First-principles data

Crystal; Symmetry; System; Functional; Remark; Result
cubic BP (boron monophosphide); No. 216; vacant P site at the coherent twin boundary lying on the (111) plane, a rotation twin, charge +1; PBEsol on rescaled r2SCAN geometries (VASP); "not checked against measurements; uncertain by about 0.005 eV from the potential step across the fault"; "dopant segregation energy at the site closest to the fault plane, taken from the side of the polar fault with the lower dopant energy, negative values meaning segregation is favored 0.165 eV; minimum segregation energy over sites near the planar fault, for the side of the polar fault on which the defect has the lower energy, negative if bound to the fault 0.016 eV"
Ir in place of one Rh atom 2.3 Å below the Al/Rh-terminated RhAl(110) surface; -; -; RPBE on rescaled rev-vdW-DF2 geometries; "the same calculation in rev-vdW-DF2 missed its lab check on pure metals; reference state: run without spin, though it may be magnetic"; ΔE_seg (this site minus the equivalent site at 4.3 Å depth) 0.04 eV
BAs; F-43m; Fe on B's site at the coherent twin boundary on (111), a rotation twin, charge 0; PBEsol on r2SCAN geometries; not checked against measurements; "E_seg at the site nearest the fault plane, negative for binding 0.082 eV; segregation energy at the lowest-energy site near the fault (negative = bound) 0.004 eV"
silver replacing one silicon atom 2.3 Å beneath the tetragonal MoSi₂(110) surface terminated by molybdenum and silicon; -; -; r2SCAN+rVV10 on rescaled rev-vdW-DF2 geometries; "the same calculation in rev-vdW-DF2 missed its lab check on pure metals; reference state: run without spin, though it may be magnetic"; ΔE_seg (this site minus the equivalent site at 4.5 Å depth) 0.03 eV
Sc substituting for one Al atom in the outermost atomic layer of Al-terminated NiAl(100); -; -; rev-vdW-DF2; this method missed its lab check on pure metals; ΔE_seg (this site minus the equivalent site at 5.7 Å depth) -1.25 eV
Zr in place of one N atom 0.8 Å below the N-terminated ε-TaN(10-11) surface; -; Zr relaxes off the site; r2SCAN+rVV10 on rescaled rev-vdW-DF2 geometries; "the same calculation in rev-vdW-DF2 missed its lab check on pure metals; reference state: metastable, as a structure with a displaced host atom lies over 1 eV lower"; ΔE_seg (this site minus the equivalent site at 4.8 Å depth) -9.24 eV
ScSi(010) slab with one Hf atom substituted at the Si site 0.4 Å below its Sc-terminated surface; -; axes c < a < b; RPBE on rescaled rev-vdW-DF2 geometries; "the same calculation in rev-vdW-DF2 missed its lab check on pure metals; run without spin, though it may be magnetic; reference state: run without spin, though it may be magnetic"; ΔE_seg (this site minus the equivalent site at 5.4 Å depth) -0.52 eV
GaAs; F-43m; Mn on Ga's site at the antiphase boundary on (110), after sliding sideways from the ideal structure, charge -1; PBEsol on rescaled r2SCAN geometries (VASP); "not checked against measurements; the reference site may not be converged"; "E_seg at the site nearest the fault plane, negative for binding 0.366 eV; segregation energy at the lowest-energy site near the fault (negative = bound) -0.084 eV"